Calculated properties

| formula | space group | system | functional | remark | result |
|---|---|---|---|---|---|
| CsZnSb₂ | P2₁/c, monoclinic | temperature: 300 | Boltzmann equation in PET-MAD, on a structure that the potential relaxed and DFT didn't | - | direction-averaged lattice thermal conductivity at 300 K from the phonon BTE with a machine-learning interatomic potential 0.38 W/m·K; largest eigenvalue of the κl tensor at 300 K (MLIP + BTE) 0.49 W/m·K; lowest principal lattice thermal conductivity (LTC) at 300 K from a phonon BTE calculation with a machine learning potential (MLP) 0.20 W/m·K; MLIP-based Boltzmann-transport lattice thermal conductivity anisotropy (highest/lowest direction) at 300 K 2.41; MLIP-BTE average κ_lat at 300 K with no isotope scattering 0.38 W/m·K; mean frequency-normalised phonon linewidth at 300 K from MLIP-based Boltzmann transport 4.6 % |
| LiMgPtGe | F-43m | - | r²SCAN | - | width of the transparency window above the lowest plasmon 0.00 eV; energy width of the hyperbolic regime 0.00 eV; chroma in the L*a*b* color space 41; CIE 1976 lightness (L*) 53; CIELAB red–green component 37; b* -17 |
| Sc2UO5F2 | Cmmm | - | r2SCAN, of the electrons alone, at long wavelengths | - | RI 1.999; birefringence 0.145 |
| CaAlTeBr₃ | P3m1, trigonal | temperature: 300, carriers: holes, doping: 19 | derived from HSE06 and from r2SCAN's bands with HSE06's correction to the gap (with spin-orbit coupling) | - | calculated band gap with SOC 3.25 eV |
| ScHfIr₂ | Fm-3m, cubic | - | r²SCAN | - | volume 17.1 Å3/atom |
| CsSrBiO₃ | P6₃mc, hexagonal | - | DD-r2SCANH with spin-orbit coupling | - | DD-r²SCANH direct–fundamental gap difference Eg,dir − Eg 0.05 eV |
| Ti₂SnO₆ | C2/c, monoclinic | - | r²SCAN | without LO-TO splitting | maximum zone-center phonon frequency (no LO-TO splitting) 808 1/cm |
| AgAlO2 | P63/mmc | - | r²SCAN | - | largest principal effective mass of holes 2.611 m₀; separation ΔE between the top valence band and the next lower band at the hole band edge 0.31 eV |